derived from a search for surface states (r²SCAN+rVV10) run on tetragonal BaMgSbF (P4/nmm) finished: bulk bandgap retention at the surface with a semilocal functional = 83 %
derived from a search for surface states (r²SCAN) run on chalcopyrite BeGeN2 (remark: may differ on a face or cut of like energy) finished: bulk bandgap retention at the surface with a semilocal functional = 65 %
derived from a search for surface states (r²SCAN+rVV10) run on Ca3Pb4Se7 (R3) finished: bulk bandgap retention at the surface with a semilocal functional = 100 %
derived from a search for surface states (r²SCAN) run on orthorhombic ordered ZnBeSe1.5S0.5 (Pmn21) (remark: may differ on a face or cut of like energy) finished: bulk bandgap retention at the surface with a semilocal functional = 100 %
derived from a search for surface states (r²SCAN) run on tetragonal zinc beryllium sulfide ZnBeS2 (I-42d) (remark: may differ on a face or cut of like energy) finished: bulk bandgap retention at the surface with a semilocal functional = 98 %
derived from a search for surface states (r²SCAN) run on AgGaSi3H2Cl3 (C2/m) finished: bulk bandgap retention at the surface with a semilocal functional = 100 %
derived from a search for surface states (r²SCAN+rVV10) run on tetragonal ordered BeTe0.5Se0.5 (I-42d) (remark: may differ on a face or cut of like energy) finished: bulk bandgap retention at the surface with a semilocal functional = 90 %
derived from a search for surface states (r²SCAN) run on cubic HfTe3O8 (Ia-3) (remark: may differ on a face or cut of like energy; the crystal distorts in a learned potential) finished: bulk bandgap retention at the surface with a semilocal functional = 87 %
derived from a search for surface states (r²SCAN+rVV10) run on monoclinic cadmium beryllium telluride Cd2BeTe3 (P21/c) (remark: may differ on a face or cut of like energy) finished: bulk bandgap retention at the surface with a semilocal functional = 100 %
derived from a search for surface states (r²SCAN) run on orthorhombic Be2GaPN4 (Pmn21) finished: bulk bandgap retention at the surface with a semilocal functional = 94 %
derived from a search for surface states (r²SCAN) run on SnO(SO4) (C2/c) finished: bulk bandgap retention at the surface with a semilocal functional = 84 %
derived from a search for surface states (r²SCAN) run on Sr2SiO4 (Pnma) (remark: may differ on a face or cut of like energy) finished: bulk bandgap retention at the surface with a semilocal functional = 74 %
derived from a search for surface states (r²SCAN) run on monoclinic AgGePH3I3 (Cc) finished: bulk bandgap retention at the surface with a semilocal functional = 100 %
derived from a search for surface states (r²SCAN) run on tetragonal thulium silver sulfide TmAgS2 (I41md) (remark: a learned potential puts a cut that couldn't be used 0.08 J/m² lower; 4f levels left out) finished: bulk bandgap retention at the surface with a semilocal functional = 94 %
derived from a search for surface states (r²SCAN) run on orthorhombic ordered Ga0.75Al0.25N (Cmcm) finished: bulk bandgap retention at the surface with a semilocal functional = 93 %
derived from a search for surface states (r²SCAN) run on CuAlTeS (I212121) finished: bulk bandgap retention at the surface with a semilocal functional = 100 %